DFT results

* baddeleyite-type HfO2, nearest-neighbor F_O–C_O pair, charge 0, spin 1/2, on the O site with 4 Hf at a mean 2.20 Å and the O site with 3 Hf at a mean 2.08 Å, about C1 symmetry, nucleus: O with 4 Hf at 2.13 to 2.27 Å, 2.75 Å from the atom with the most spin: HSE06 (remark: this charge is never the stable one; the sign means little, as η is near 1) quadrupolar coupling constant χ of oxygen-17 -0.66 MHz, EFG asymmetry parameter η 0.92
* sapphire (Al2O3), In_Al, charge -1, spin 1/2, about C3 symmetry, nucleus: O with 4 Al at 1.86 to 1.99 Å, 3.12 Å from the atom with the most spin, mean of 3 alike: r²SCAN on HSE06 geometries (remark: this charge is never the stable one) quadrupolar coupling constant χ of oxygen-17 2.15 MHz, integrated spin magnetization in the atom's Voronoi volume 0.027 electrons